compound, space group, method, result, experimental value
BaSr₂Sn₃O₉, P-3m1, PBE, crystallographic density Dx 6.365 g/cm3; ⟨dNN⟩ 2.226 Å; lattice parameter a 5.848 Å; length of lattice vector c 7.158 Å; mean interatomic distance between tin and its 6 nearest neighbouring atoms 2.068 Å, -
ordered Hf₀.₇₅Zr₀.₂₅Al₃, Amm2, r2SCAN, crystallographic density Dx 5.831 g/cm3; ⟨dNN⟩ 2.811 Å; lattice parameter a 5.630 Å; b 5.629 Å; length of lattice vector c 17.09 Å; mean interatomic distance between zirconium and its 12 nearest neighbouring atoms 2.892 Å, -
ordered Sn₀.₇₅Si₀.₂₅O₂, P2, r2SCAN, crystallographic density Dx 6.609 g/cm3; ⟨dNN⟩ 1.895 Å; lattice parameter a 4.574 Å; b 5.577 Å; length of lattice vector c 5.048 Å; interaxial angle β in the conventional cell 91.77 °, -
MgSiO₃, R32, PBE, crystallographic density Dx 3.736 g/cm3; ⟨dNN⟩ 1.856 Å; lattice parameter a 4.895 Å; length of lattice vector c 12.90 Å; mean interatomic distance between silicon and its 6 nearest neighbouring atoms 1.834 Å, MgSiO3 (phase not stated): density 3.19 g/cm³ (monoclinic)
Ti₃GeO₈, C2/m, PBEsol, crystallographic density Dx 4.698 g/cm3; ⟨dNN⟩ 1.917 Å; lattice parameter a 9.101 Å; b 5.873 Å; length of lattice vector c 4.553 Å; interaxial angle β in the conventional cell 90.14 °, -
Sc4AlInN6, Pm, PBEsol, crystallographic density Dx 5.127 g/cm3; ⟨dNN⟩ 2.185 Å; lattice parameter a 5.417 Å; b 3.151 Å; length of lattice vector c 7.699 Å; interaxial angle β in the conventional cell 90.53 °, -
Na₂SeO₃, P321, PBEsol, crystallographic density Dx 3.382 g/cm3; ⟨dNN⟩ 1.939 Å; lattice parameter a 5.576 Å; length of lattice vector c 6.306 Å; mean interatomic distance between selenium and its 3 nearest neighbouring atoms 1.705 Å, "Na2SeO3 (monoclinic, P21/c): density 3.4 g/cm³"
Ga₂PN, P-4m2, PBE, crystallographic density Dx 4.794 g/cm3; ⟨dNN⟩ 2.128 Å; mean interatomic distance between nitrogen and its 4 nearest neighbouring atoms 2.068 Å; mean interatomic distance between phosphorus and its 4 nearest neighbouring atoms 2.307 Å, -